Calculations on Ba2GeO4 (Pnma) with HSE06 yield an electronic permittivity of 2.92, a refractive index of 1.71, a birefringence of 0.022, a reflectance below the gap of 0.069 and an electronic polarisability of 12.9 Å³ per formula unit. As measured, it has a refractive index of 1.87 (orthorhombic, at 589 nm, greatest principal value).
Calculations on NaErS2 (R-3m) with HSE06 yield an electronic permittivity of 4.63, a refractive index of 2.15, a birefringence of 0.239, a reflectance below the gap of 0.134 and an electronic polarisability of 11.6 Å³ per formula unit.
Calculations on AgVF6 (C2/m) with r2SCAN (remark: has imaginary modes) yield an electronic permittivity of 4.20, a refractive index of 2.05, a birefringence of 0.218, a reflectance below the gap of 0.119, an electronic polarisability of 14.2 Å³ per formula unit and a highest polar longitudinal frequency of 717 cm-1.
With PBEsol+U, we obtain for FePO4 (iron phosphate) (Cmcm) an electronic permittivity of 4.75, an ionic permittivity of 9.95, a refractive index of 2.18, a birefringence of 0.215, a reflectance below the gap of 0.138 and an electronic polarisability of 8.65 Å³ per formula unit. When FePO4 (heterosite, Pnma) is measured, the refractive index is 1.91 (at 589 nm, greatest principal value, natural mineral, may contain Mn).